Simulation summary

Within r2SCAN meta-GGA, substitutional C on the Si site with added F near the SiO₂/4H-SiC{0001} interface (0.8 Å from the SiO₂/4H-SiC(0001) Si-face interface (interface 1), on the 4H-SiC side) (remark: one site in one model; not checked against measurements) is found to have an Eb (positive = bound) vs. F_i at 7.3 Å depth in 4H-SiC, EF = (EV + EC)/2 of 4H-SiC of 5.39 eV and an energy to release F into an interstitial site 7.3 Å into 4H-SiC, Fermi level at the 4H-SiC conduction-band minimum of 3.86 eV.